compound; space group; case; functional; result
AuCu2Sn4; -; (0001) film, about 9 Å thick (on the ordered crystal's own axes), with In for the outermost Sn; r2SCAN meta-GGA; density of states N(E) averaged over approximately E_F ± 0.2 eV 0.477 states/eV per atom
ZnPtSr2 (100); P21/m, #11; d_slab = 17.3 Å; HISS; density of states N(E) averaged over approximately E_F ± 0.2 eV 0.424 states/eV per atom
NiPtFeMo (100); I-4m2, #119; d_slab = 3.6 Å; BEEF-vdW; "density of states N(E) averaged over approximately E_F ± 0.2 eV 1.156 states/eV per atom; spin polarisation in the vicinity of the Fermi level -18.18 %; max. atomic spin moment m_s 2.862 μB"
Ni5Ta2 (010); Ibam, #72; d_slab = 10.9 Å; DFT (PBEsol); density of states N(E) averaged over approximately E_F ± 0.2 eV 0.906 states/eV per atom
VCr5; Cmmm; (010) surface, 12.0 Å film; HSE06 hybrid DFT; density of states N(E) averaged over approximately E_F ± 0.2 eV 0.498 states/eV per atom
Al4CoSc2Ge2; I4/mmm, #139; -; MS-B86bl; density of states N(E) averaged over approximately E_F ± 0.2 eV 0.251 states/eV per atom
AlRuSrO6 (11-20); P312, #149; d_slab = 10.0 Å; DFT (PBEsol); "density of states N(E) averaged over approximately E_F ± 0.2 eV 0.324 states/eV per atom; spin polarisation in the vicinity of the Fermi level 8.27 %; max. atomic spin moment m_s 0.459 μB"
Cu2Pt3 (0001); R-3m, #166; d_slab = 10.8 Å; r2SCAN meta-GGA; density of states N(E) averaged over approximately E_F ± 0.2 eV 0.773 states/eV per atom
Fe2Ir; C2/m; (001) surface, 11.7 Å film; r2SCAN+rVV10; "density of states N(E) averaged over approximately E_F ± 0.2 eV 0.715 states/eV per atom; spin polarisation in the vicinity of the Fermi level -31.89 %; max. atomic spin moment m_s 3.233 μB"
Ag2Pt (10-11); P-3m1, #164; d_slab = 11.4 Å; HSE06 hybrid DFT; density of states N(E) averaged over approximately E_F ± 0.2 eV 0.295 states/eV per atom
Sn2Ni3Au2 (10-11); R-3m, #166; d_slab = 11.0 Å; DFT (PBEsol); density of states N(E) averaged over approximately E_F ± 0.2 eV 0.609 states/eV per atom
CoRuZrSc (110); F-43m, #216; d_slab = 8.9 Å; BEEF-vdW; density of states N(E) averaged over approximately E_F ± 0.2 eV 0.855 states/eV per atom